DFT results

Task: estimate the transition-state theory on HSE06-D3(BJ)//r2SCAN+rVV10 result for the reaction OH* + BuSH → SBu* + H2O (BuSH = butanethiol) on a-Ta$_{2}$O$_{5}$ slab with 4.7 surface OH per nm² (A = 1.27 nm², P = 10 Pa) (remark: r2SCAN+rVV10 missed its lab check on sticking probabilities; a lower path may exist; one patch of a glass that a learned potential made; the slab has a lower form).
Answer: log10 of the net rate per site in s⁻¹ at 150 °C, ignoring competing reactions 0.0, log10 of the net rate per site in s⁻¹ at 250 °C, ignoring competing reactions 0.7, log10 of the net rate per site in s⁻¹ at 350 °C, ignoring competing reactions 0.3 and log10 of the net rate per site in s⁻¹ at 450 °C, ignoring competing reactions 0.0

Task: estimate the rev-vdW-DF2 on r2SCAN+rVV10 geometries result for the reaction Si-C + HF → Si-F + H-C of one molecule with one Si-C bond in a-SiBCN containing 8 at.% H (Si$_{28}$B$_{24}$N$_{54}$C$_{8}$H$_{10}$ cell) (for the bond with the lowest-energy transition state found) (remark: barely checked against measurements; the glass is a bond-switching model; this glass's gap and easiest reactions may be those of defects; probably about 0.2 eV too low, to judge by coupled cluster on molecules; the molecule may have easier ways to react; the attacked bond doesn't fully break).
Answer: energy barrier relative to the most stable pre-reaction complex at the bond 0.13 eV

Task: estimate the RPBE//rev-vdW-DF2 result for the elementary step Rh(CH$_{3}$C(CH$_{2}$)CH$_{3}$)F$_{5}$* → RhF$_{5}$* + CH$_{3}$C(CH$_{2}$)CH$_{3}$* over Al–Rh-terminated RhAl(110) (remark: only an estimate, as no saddle converged).
Answer: energy barrier for the surface reaction from the adsorbed initial state 0.47 eV

Q: What does PBEsol + Landauer transport give for interstitial C at the asymmetric 35.4° grain boundary (1 -4 1)/(-11 -4 5) (Σ27) in fcc Cu (site ranked 3 of 65 from the most stable by a learned potential, 1.23 solute atoms per nm²) (remark: the same calculation in r2SCAN missed its lab check on pure metals' clean boundaries)?
A: The excess specific resistance relative to the clean boundary is 0.101 fΩ m², the resistance-area product is 0.268 fΩ m², the R̄ is 23.3 % and the area-normalized Landauer conductance is 0.8690 ×10¹⁵ S/m².